Q: What does r2SCAN0 give for Zn on the Ga site in InGaAl2P4 (indium gallium aluminum phosphide) in P222_1 (sublattice concentration 1/4) (remark: doubtful)?
A: The net spin moment of the cell is 1 μB.

Q: What does PBEsol give for Sc3Fe8Ga intermetallic in R3m?
A: The energy of formation is -0.3 eV/atom.